DFT results

nitrogen incorporated in place of oxygen in the amorphous InGaZnO4 network, EF = EC, μ = ½E(N2) and ½E(O2), site with original d(O–Ga) = 1.86 Å, d(O–Zn) = 1.97 Å, d(O–In) = 2.21 Å by r²SCAN (remark: a learned potential made the glass; not checked against measurements, and a related check on crystals missed; one site in one model) => defect formation energy E^f[X^q] for q = +1 5.09 eV, defect formation energy E^f[X^q] for q = -1 4.01 eV
(101) surface of α-cristobalite SiO2 with a single-silanol density of 4.9 nm⁻², etch step (*O)3SiF + CH3F(g) → (*O)2SiF2 + *OCH3 (CH3F breaking the Si-O back bond), 1.63 nm² surface cell by transition-state theory on HSE06-D3(BJ)//r2SCAN+rVV10 with a ωB97M-V cluster correction (remark: r2SCAN+rVV10 missed its lab check on barriers) => log10 of the reaction rate per free site in s⁻¹ from the gas phase at 1 Torr and 25 °C -41.0, log10 of the reaction rate per free site in s⁻¹ from the gas phase at 1 Torr and 250 °C -22.5, log10 of the reaction rate per free site in s⁻¹ from the gas phase at 1 Torr and 600 °C -12.4, log₁₀ of the surface reaction rate constant k (s⁻¹) from the adsorbed state at 25 °C -37.1, log₁₀ of the surface reaction rate constant k (s⁻¹) from the adsorbed state at 250 °C -16.2, log₁₀ of the surface reaction rate constant k (s⁻¹) from the adsorbed state at 600 °C -5.0